DFT results

Q: What does rev-vdW-DF2 give for the reaction SiH3N(CH3)2* → N(CH3)2* + SiH3* on Ni-terminated δ-Ni2Si(100) (axes b < a < c) precovered with 2.9 PF3 per nm² (1.05 nm² surface supercell)?
A: The N-Si bond length in the transition state (breaking bond) is 2.16 angstrom, the transition-state imaginary-mode wavenumber with immobile slab atoms, sign dropped is 192 cm⁻¹, the Q_ads^TS (Bader, net) is -0.07 e and the ZPE correction to the forward barrier is 0.02 eV.

Q: What does rev-vdW-DF2 give for surface reaction SiH3N(CH3)2* → N(CH3)2* + SiH3* over Si-terminated tetragonal MoSi2(112) pre-covered by 8.1 adsorbed CO per square nanometre (1.24 nm² surface supercell) (remark: the layer has a lower arrangement that the search missed; the surface itself rearranges; counts from the reactant's rearranged layer; the top may be too high, as its layer is in a higher form than the reactant's; may include a further rebuilding of the surface)?
A: The N-Si bond length in the transition state (breaking bond) is 2.42 angstrom, the transition-state imaginary-mode wavenumber with immobile slab atoms, sign dropped is 202 cm⁻¹, the Q_ads^TS (Bader, net) is -0.28 e and the ZPE correction to the forward barrier is 0.00 eV.

Q: What does rev-vdW-DF2 give for the reaction SiH3N(CH3)2* → N(CH3)2* + SiH3* on Si-terminated TaSi2(10-12) precovered with 3.9 N(CH3)2 per nm² (1.53 nm² surface supercell) (remark: the barrier may be far too high, as the path may not begin at the reactant's lowest pose; the layer rearranges into a higher form than its reference, and a lower one may exist; a lower path, on which other bonds change too, may exist)?
A: The N-Si bond length in the transition state (breaking bond) is 2.64 angstrom, the transition-state imaginary-mode wavenumber with immobile slab atoms, sign dropped is 186 cm⁻¹, the Q_ads^TS (Bader, net) is -1.20 e and the ZPE correction to the forward barrier is -0.07 eV.